Task: estimate the PBEsol on HSE06 geometries result for a Ga vacancy (charge -2; spin moment 1 μB; 4.2 Å into the GaN from the interface at the N face (000-1) of GaN; nearest its centre are N at 2.1 Å, N at 2.1 Å and N at 2.2 Å) in a stack of Al2O3 on (0001) GaN (remark: atoms' shifts narrowly missed their lab check; one small model of the interface; the glass has partly ordered).
Answer: Ga 2p initial-state CLS induced by the defect, mean over 2 atoms at a distance of 3.2 Å from the defect centre, 3rd highest in value among 3 atom classes at that distance -0.95 eV, change in Ga 2p binding energy on introducing the defect (initial-state model, single-atom value, 2nd highest among 3 kinds of site 3.2 Å from the defect centre) -0.91 eV, initial-state Ga 2p binding-energy shift caused by the defect (mean over 2 atoms 3.2 Å from the defect's centre, the highest in value of 3 sorts there) -0.73 eV and N 1s ΔBE due to the defect (initial state, single atom, r = 3.2 Å from the defect centre) -0.68 eV

Q: What does PBEsol on HSE06 geometries give for a Ga dangling bond (backed by three N) (charge +1; 1.0 Å into the GaN from the interface; nearest its centre are Ga at 0.0 Å, N at 1.9 Å and N at 1.9 Å) in a stack of SiO2 on (1-100) GaN (remark: atoms' shifts narrowly missed their lab check; one small model of the interface)?
A: The mean initial-state Ga 2p core-electron binding energy shift (ΔCEBE) induced by the defect on 4 atoms lying 3.2 Å from its centre is 0.54 eV, the mean initial-state O 1s core-electron binding energy shift (ΔCEBE) induced by the defect on 2 atoms lying 3.4 Å from its centre is 0.66 eV and the mean initial-state N 1s core-electron binding energy shift (ΔCEBE) induced by the defect on 2 atoms lying 3.4 Å from its centre is 0.49 eV.